Formula & Case & Method & Remark & Result \\
\hline
In-Zn-O in the amorphous phase (In:Zn at. ratio 1:5) & O atom (bonded to 1 In and 3 Zn at 1.95 to 2.13 Å), quenched structure 3, no defects & r2SCAN with semicore states & such values missed their lab check; a learned potential made the glass; the sign means little, as η is near 1 & quadrupole coupling C_Q of ¹⁷O 2.98 MHz \\
In-Ga-O in the amorphous phase (In:Ga at. ratio 2:1) & O atom (bonded to 2 In and 1 Ga; 3.36 Å from the defect) at an O vacancy holding two H (charge 0; as two H on metals; the missing O was bonded to 2 In and 1 Ga; nearest metals Ga at 1.9 Å, In at 2.0 Å, In at 2.1 Å, In at 3.4 Å and In at 3.8 Å) & DFT-r2SCAN & such values missed their lab check; a learned potential made the glass; the structure isn't a minimum in HSE06; includes a lasting rearrangement of the glass & quadrupole coupling C_Q of ¹⁷O 4.60 MHz; field-gradient asymmetry η 0.49 \\
In-Ga-O in the amorphous phase (In:Ga at. ratio 1:2) & O atom (bonded to 1 In and 2 Ga at 1.80 to 2.05 Å), quenched structure 8, no defects & r2SCAN with semicore states & such values missed their lab check; a learned potential made the glass & quadrupole coupling C_Q of ¹⁷O 5.48 MHz \\
amorphous In-Zn oxide (In:Zn = 1:2) & O atom (bonded to 2 In and 2 Zn at 2.01 to 2.34 Å), defect-free, quenched sample 5 & LAK on r2SCAN geometries & such values missed their lab check; a learned potential made the glass & quadrupole coupling C_Q of ¹⁷O -3.52 MHz \\
Ga$_{2}$O$_{3}$ (amorphous) & O atom (bonded to 3 Ga; 3.81 Å from the defect) at interstitial H (charge -1; as H on metal; nearest metals Ga at 1.5 Å, Ga at 2.5 Å, Ga at 2.8 Å, Ga at 3.0 Å and Ga at 3.2 Å) & DFT-r2SCAN & such values missed their lab check; a learned potential made the glass; usually not the lowest form at this charge; includes a lasting rearrangement of the glass & quadrupole coupling C_Q of ¹⁷O 4.64 MHz; field-gradient asymmetry η 0.51 \\
In-Ga-Zn oxide (amorphous, 2:1:2 metal atomic ratio) & O atom (bonded to 3 In; 2.59 Å from the defect) at an O vacancy holding two H (charge 0; as two H on metals; the missing O was bonded to 3 In and 1 Zn; nearest metals In at 2.0 Å, Zn at 2.1 Å, In at 2.2 Å, In at 2.3 Å and Zn at 3.6 Å) & HSE06 on r2SCAN geometries & such values missed their lab check; a learned potential made the glass & quadrupole coupling C_Q of ¹⁷O 4.40 MHz \\
In-Ga-Zn oxide (amorphous, 2:3:1 metal atomic ratio) & O atom (bonded to 1 In, 1 Ga and 1 Zn at 1.84 to 2.07 Å), quenched structure 4, no defects & LAK on r2SCAN geometries & such values missed their lab check; a learned potential made the glass & quadrupole coupling C_Q of ¹⁷O 4.85 MHz \\
In-Zn-O in the amorphous phase (In:Zn at. ratio 1:3) & O atom (bonded to 1 In and 4 Zn; to 4 Zn without the defect; 2.58 Å from the defect) at interstitial H (charge -1; as H on metal; nearest metals Zn at 1.5 Å, Zn at 1.8 Å, Zn at 2.1 Å, Zn at 2.7 Å and Zn at 3.1 Å) & HSE06 on r2SCAN geometries & such values missed their lab check; a learned potential made the glass; usually not the lowest form at this charge & quadrupole coupling C_Q of ¹⁷O 2.71 MHz \\
amorphous In-Zn oxide (In:Zn = 2:1) & O atom (bonded to 3 In; 2.74 Å from the defect) at interstitial H (charge -1; as H on metal; nearest metals Zn at 1.6 Å, Zn at 1.8 Å, Zn at 2.9 Å, In at 2.9 Å and In at 3.1 Å) & HSE06 on r2SCAN geometries & such values missed their lab check; a learned potential made the glass; usually not the lowest form at this charge & quadrupole coupling C_Q of ¹⁷O -2.93 MHz \\
In$_{2}$O$_{3}$ (amorphous) & O atom (bonded to 3 In at 2.04 to 2.11 Å) (the lower in coupling of 2 such), quenched structure 7, no defects & r2SCAN with semicore states & such values missed their lab check; a learned potential made the glass & quadrupole coupling C_Q of ¹⁷O 5.02 MHz \\
Ga-Zn-O in the amorphous phase (Ga:Zn at. ratio 1:1) & O atom (bonded to 2 Ga and 1 Zn; 1.93 Å from the defect) at an O vacancy (charge +2; the missing O was bonded to 1 Ga and 3 Zn; nearest metals Ga at 2.2 Å, Zn at 2.7 Å, Zn at 2.8 Å, Zn at 2.8 Å and Zn at 3.1 Å) & HSE06 on r2SCAN geometries & such values missed their lab check; a learned potential made the glass; includes a lasting rearrangement of the glass; the sign means little, as η is near 1 & quadrupole coupling C_Q of ¹⁷O -4.55 MHz \\
In-Ga-Zn oxide (amorphous, 3:2:1 metal atomic ratio) & O atom (bonded to 2 In and 1 Ga; to 2 In, 1 Ga and 1 Zn without the defect; 2.59 Å from the defect) at an O vacancy holding one H (charge -1; as H on metal; the missing O was bonded to 1 In, 1 Ga and 1 Zn; nearest metals In at 1.7 Å, Ga at 1.8 Å, Ga at 2.7 Å, Ga at 3.1 Å and In at 3.7 Å) & HSE06 on r2SCAN geometries & such values missed their lab check; a learned potential made the glass; metals trap two of the electrons, and in HSE06 such forms are almost never as stable as charge +1; includes a lasting rearrangement of the glass & quadrupole coupling C_Q of ¹⁷O 4.94 MHz \\
Ga-Zn-O in the amorphous phase (Ga:Zn at. ratio 2:1) & O atom (bonded to 2 Ga and 2 Zn; to 1 Ga and 2 Zn without the defect; 3.80 Å from the defect) at an O vacancy with one H 2.5 Å away (charge -1; as H on metal; the missing O was bonded to 2 Ga and 2 Zn; the metals nearest to the vacant site are Zn at 1.6 Å, Ga at 2.1 Å, Ga at 2.2 Å, Zn at 2.4 Å and Ga at 3.6 Å) & LAK on r2SCAN geometries & such values missed their lab check; a learned potential made the glass; metals trap two of the electrons & quadrupole coupling C_Q of ¹⁷O -3.09 MHz \\
In-Ga-Zn oxide (amorphous, 3:1:2 metal atomic ratio) & O atom (bonded to 3 In and 1 Zn; 2.79 Å from the defect) at an O vacancy holding two H (charge 0; as two H on metals; the missing O was bonded to 4 In; nearest metals In at 2.1 Å, In at 2.2 Å, In at 2.5 Å, In at 2.5 Å and Ga at 3.6 Å) & DFT-r2SCAN & such values missed their lab check; a learned potential made the glass & quadrupole coupling C_Q of ¹⁷O 3.48 MHz; field-gradient asymmetry η 0.77 \\
In-Zn-O in the amorphous phase (In:Zn at. ratio 5:1) & O atom (bonded to 3 In and 1 Zn; 3.67 Å from the defect) at interstitial H (charge -1; as a hydroxyl; nearest metals Zn at 2.2 Å, In at 2.4 Å, In at 2.5 Å, In at 2.7 Å and In at 3.1 Å) & HSE06 on r2SCAN geometries & such values missed their lab check; a learned potential made the glass; the structure isn't a minimum in HSE06; it may ionize in a larger cell; metals trap two of the electrons, and in HSE06 such forms are almost never as stable as charge +1; includes a lasting rearrangement of the glass & quadrupole coupling C_Q of ¹⁷O 1.30 MHz \\
amorphous Ga-Zn oxide (Ga:Zn = 5:1) & O atom (bonded to 2 Ga and 1 Zn; 3.18 Å from the defect) at an O vacancy holding one H (charge -1; as H on metal; the missing O was bonded to 2 Ga and 1 Zn; nearest metals Ga at 1.4 Å, Ga at 1.8 Å, Zn at 2.8 Å, Ga at 3.2 Å and Ga at 3.3 Å) & HSE06 on r2SCAN geometries & such values missed their lab check; a learned potential made the glass; metals trap two of the electrons & quadrupole coupling C_Q of ¹⁷O 5.88 MHz \\
In-Ga-Zn oxide (amorphous, 4:1:1 metal atomic ratio) & O atom (bonded to 3 In; 2.99 Å from the defect) at an O vacancy with one H 3.5 Å away (charge -1; as H on metal; the missing O was bonded to 2 In and 1 Ga; the metals nearest to the vacant site are In at 1.7 Å, In at 1.8 Å, In at 2.1 Å, In at 3.0 Å and In at 3.6 Å) & LAK on r2SCAN geometries & such values missed their lab check; a learned potential made the glass; it may ionize in a larger cell; metals trap two of the electrons, and in HSE06 such forms are almost never as stable as charge +1 & quadrupole coupling C_Q of ¹⁷O 5.17 MHz \\
In-Ga-Zn oxide (amorphous, 1:4:1 metal atomic ratio) & O atom (bonded to 1 In, 2 Ga and 1 Zn; 2.69 Å from the defect) at an O vacancy holding two H (charge 0; as two H on metals; the missing O was bonded to 3 Ga and 1 Zn; nearest metals Ga at 1.7 Å, Ga at 2.0 Å, Ga at 2.4 Å, Zn at 2.7 Å and Ga at 3.5 Å) & LAK on r2SCAN geometries & such values missed their lab check; a learned potential made the glass; the sign means little, as η is near 1 & quadrupole coupling C_Q of ¹⁷O 2.35 MHz \\
In-Ga-O in the amorphous phase (In:Ga at. ratio 1:5) & O atom (bonded to 3 Ga at 1.86 to 1.94 Å) (the lower in coupling of 2 such), quenched structure 7, no defects & r2SCAN with semicore states & such values missed their lab check; a learned potential made the glass & quadrupole coupling C_Q of ¹⁷O 5.17 MHz \\
amorphous InGaZnO4 (cooled at 3 K/ps) & O atom (bonded to 1 In and 3 Zn; 3.62 Å from the defect) at an O vacancy holding two H (charge 0; as two H on metals; the missing O was bonded to 2 In and 2 Zn; nearest metals In at 2.0 Å, Zn at 2.0 Å, Zn at 2.2 Å, In at 2.7 Å and Ga at 3.3 Å) & HSE06 on r2SCAN geometries & such values missed their lab check; a learned potential made the glass & quadrupole coupling C_Q of ¹⁷O 1.45 MHz \\
In-Ga-Zn oxide (amorphous, 1:2:1 metal atomic ratio) & O atom (bonded to 1 In and 2 Ga at 1.82 to 2.10 Å) (the 3rd highest in coupling of 3 such), quenched structure 5, no defects & LAK on r2SCAN geometries & such values missed their lab check; a learned potential made the glass & quadrupole coupling C_Q of ¹⁷O 3.54 MHz \\
amorphous In-Ga oxide (In:Ga = 3:1) & O atom (bonded to 4 In; 3.04 Å from the defect) at an O vacancy with one H 3.6 Å away (charge -1; as H on metal; the missing O was bonded to 3 In and 1 Ga; the metals nearest to the vacant site are Ga at 1.3 Å, In at 1.7 Å, In at 2.6 Å, In at 2.6 Å and In at 3.7 Å) & HSE06 on r2SCAN geometries & such values missed their lab check; a learned potential made the glass; metals trap two of the electrons, and in HSE06 such forms are almost never as stable as charge +1 & quadrupole coupling C_Q of ¹⁷O 2.22 MHz \\
In-Ga-Zn oxide (amorphous, 1:3:2 metal atomic ratio) & O atom (bonded to 1 Ga and 3 Zn; 2.54 Å from the defect) at an O vacancy (charge 0; the missing O was bonded to 3 Ga; nearest metals Ga at 1.6 Å, Ga at 2.5 Å, Zn at 2.6 Å, Ga at 2.6 Å and Ga at 3.3 Å) & HSE06 on r2SCAN geometries & such values missed their lab check; a learned potential made the glass & quadrupole coupling C_Q of ¹⁷O -3.99 MHz \\
amorphous In-Ga-Zn oxide (In:Ga:Zn = 3:1:1) & O atom (neighbours In at 2.09 Å (which has 6 O), In at 2.21 Å (5 O), In at 2.22 Å (6 O), Zn at 2.37 Å (5 O); 2.62 Å from the defect) at an O vacancy with one H 2.2 Å away (charge -1; as H on metal; the missing O was bonded to 2 In and 1 Zn; the metals nearest to the vacant site are In at 1.6 Å, Zn at 1.7 Å, In at 2.4 Å, Ga at 3.3 Å and In at 3.5 Å) & LAK on r2SCAN geometries & such values missed their lab check; a learned potential made the glass; it may ionize in a larger cell; metals trap two of the electrons, and in HSE06 such forms are almost never as stable as charge +1; the sign means little, as η is near 1 & quadrupole coupling C_Q of ¹⁷O -3.17 MHz; field-gradient asymmetry η 0.92 \\